A neutral Se-on-Te antisite (site 4 of 5) in Sb6SeTe8 (space group Cm) (30-atom cell) was studied in HSE06+D3(BJ), where its calculated widest DOS gap near the Fermi level E_F equals 0.462 eV and its calculated HOMO-LUMO gap equals 0.462 eV.